Calculated properties

[PET-OMAD-S (machine-learned potential)] HfNi2Ru4Zn (Amm2), -2.25% biaxial strain in the (001) plane, other dimensions held: strain energy per atom = 23.60 meV per atom, avg. in-plane stress (+ = tension) = -13.23 GPa
[DFT-LDA] wurtzite CdSe (P63mc), sheared by +6.75% between the [11-20] and [0001] axes: strain energy per atom = 5.289 meV per atom, σ_shear = 0.925 GPa
[PET-OMAD-S (machine-learned potential)] Pd1 Sc2 Si2 (C2/m), under uniaxial strain of +1.2% in the [001] direction: strain energy per atom = 1.123 meV per atom, axial stress under uniaxial loading (tensile positive) = 1.737 GPa
[r2SCAN meta-GGA] orthorhombic KAlO2, +1.6% (001) biaxial strain, out-of-plane dimension fixed: strain energy per atom = 3.372 meV per atom, avg. in-plane stress (+ = tension) = 2.284 GPa
[r2SCAN meta-GGA] HgZnSeTe (Pmn21), +1% uniaxial strain along [100], other dimensions held: strain energy per atom = 0.591 meV per atom, axial stress under uniaxial loading (tensile positive) = 0.723 GPa
[rev-vdW-DF2] Ga1 In5 Se6 (Cm), +2% biaxial strain parallel to (001): strain energy per atom = 5.053 meV per atom, avg. in-plane stress (+ = tension) = 1.378 GPa
[MACE-MPA-0 (machine-learned potential)] Te1 Zn1 (P6422), -3% (10-10) biaxial strain, out-of-plane dimension fixed: strain energy per atom = 20.63 meV per atom, avg. in-plane stress (+ = tension) = -4.437 GPa
[BKS (force field)] coesite (SiO2), under uniaxial strain of -2.4% in the [001] direction: strain energy per atom = 2.436 meV per atom, axial stress under uniaxial loading (tensile positive) = -2.839 GPa
[GFN1-xTB (tight binding)] ordered Si0.375Ge0.625 (R3m), +1.5% biaxial strain parallel to (0001): strain energy per atom = 4.854 meV per atom, avg. in-plane stress (+ = tension) = 2.166 GPa
[PET-OMat-S (machine-learned potential)] Pd7Sn3 (C2/m), +1% biaxial strain in the (001) plane: strain energy per atom = 1.618 meV per atom, avg. in-plane stress (+ = tension) = 1.519 GPa
[SevenNet-l3i5 (machine-learned potential)] Ge7 S2 Se1 Te4 (R3m), +1.6% (0001) biaxial strain, out-of-plane dimension fixed: strain energy per atom = 4.026 meV per atom, avg. in-plane stress (+ = tension) = 1.513 GPa
[DFT (PBEsol)] As3 Ga1 In3 P1 (P3m1), -0.75% biaxial strain parallel to (0001): strain energy per atom = 1.250 meV per atom, avg. in-plane stress (+ = tension) = -0.990 GPa
[r2SCAN meta-GGA] hexagonal delafossite ScCuO2, under uniaxial strain of +0.75% in the [0001] direction: strain energy per atom = 0.677 meV per atom, axial stress under uniaxial loading (tensile positive) = 2.408 GPa
[r2SCAN meta-GGA] Ni1 Rh1 Ti4 (P4/mmm), -3% (001) biaxial strain, out-of-plane dimension fixed: strain energy per atom = 37.10 meV per atom, avg. in-plane stress (+ = tension) = -13.19 GPa
[PET-OMat-S (machine-learned potential)] Ni1 Pd2 Si8 Ti5 (Pm), -2% biaxial strain parallel to (001): strain energy per atom = 8.745 meV per atom, avg. in-plane stress (+ = tension) = -4.883 GPa
[r2SCAN meta-GGA] Pb4Sn3S6Se (Cm), +2% uniaxial strain along [010]: strain energy per atom = 1.921 meV per atom, axial stress under uniaxial loading (tensile positive) = 1.195 GPa
[r2SCAN meta-GGA] chalcopyrite CuGaS2 (I-42d), -3.6% biaxial strain parallel to (110): strain energy per atom = 25.87 meV per atom, avg. in-plane stress (+ = tension) = -6.236 GPa
[r2SCAN meta-GGA] Rb2K2AgAuP2 (Pm), +1.5% biaxial strain in the (010) plane, other dimensions held: strain energy per atom = 2.295 meV per atom, avg. in-plane stress (+ = tension) = 0.824 GPa
[PET-OMat-S (machine-learned potential)] Ag2 Ga1 In2 Sn3 (C222), +2% biaxial strain parallel to (100): strain energy per atom = 2.270 meV per atom, avg. in-plane stress (+ = tension) = 0.669 GPa
[PET-MAD-S 1.6 (machine-learned potential)] ordered Cd0.8Zn0.2S (I-4m2), -2.4% biaxial strain parallel to (001): strain energy per atom = 4.829 meV per atom, avg. in-plane stress (+ = tension) = -1.365 GPa
[PET-OMat-S (machine-learned potential)] Fe4 Ir1 (I4/m), -1.2% biaxial strain parallel to (100): strain energy per atom = 2.846 meV per atom, avg. in-plane stress (+ = tension) = -3.129 GPa
[PET-MAD-S 1.6 (machine-learned potential)] Cu1 Ga1 S1 Te1 (Cc), -1% biaxial strain parallel to (001): strain energy per atom = 1.016 meV per atom, avg. in-plane stress (+ = tension) = -0.733 GPa
[PET-OMAD-S (machine-learned potential)] C2 N4 Ti3 Zr3 (Pmm2), under uniaxial strain of -2.4% in the [010] direction: strain energy per atom = 10.50 meV per atom, axial stress under uniaxial loading (tensile positive) = -13.46 GPa
[MACE-MPA-0 (machine-learned potential)] Al1 Ba1 O6 Ti2 (Cm), +2% [001] uniaxial strain, lateral dimensions fixed: strain energy per atom = 4.380 meV per atom, axial stress under uniaxial loading (tensile positive) = 5.970 GPa